DFT results

SmPtGe (space group Cmcm) / HISS / total magnetic moment per atom 0.00 μB per atom
Na2K2PoS (space group P4/nmm) / GGA-PBEsol (remark: without LO-TO splitting) / ω_max(Γ) 232 cm^-1
Mg4STe3 (space group R3m) / DFT-LDA / hole effective mass (harmonic mean over directions) 0.465 m_0
BaP2O4H4 (space group Ccce), +1% [001] uniaxial strain / HSE06+D3(BJ) / computed minimum vertical band gap 6.696 eV / hole effective mass (harmonic mean over directions) 1.590 m_0
Cd3Sn2STe4 (space group C2/m) / r2SCAN meta-GGA / mean distance between the cadmium site and the 6 closest atoms 3.023 Å
MoAs2 (space group Cmc2_1), (001) in-plane biaxial strain of +1% / r2SCAN-L / N(E) within ~0.2 eV of E_F 0.207 states/eV per atom / strain-induced change in total energy 2.965 meV/atom / mean biaxial stress (tension positive) 2.708 GPa
AlRu4Nb3 (space group R-3m) / GGA-PBEsol / volume per atom 14.9 Å³/atom
CsTl2NbSe4 (space group I-42m) / r2SCANh / computed minimum vertical band gap 3.047 eV